Computed values

Within r²SCAN, Ba2Cu2Sn [C2/c] is found to have a wavelength at the reflectance minimum of 410 nm and a R_min at the reflectivity dip of 40 %.

Y4ScTe5 [I4/m] was studied in r2SCAN+rVV10, where its wavelength at the reflectance minimum equals 480 nm and its R_min at the reflectivity dip equals 10 %.

Zn₃IrBa [Pm3̄m] was studied in r²SCAN, where its wavelength at the reflectance minimum equals 710 nm and its R_min at the reflectivity dip equals 17 %.

ZrBiSi₂O₈ [I4̄m2] was studied in r²SCAN, where its wavelength at the reflectance minimum equals 440 nm and its R_min at the reflectivity dip equals 7 %.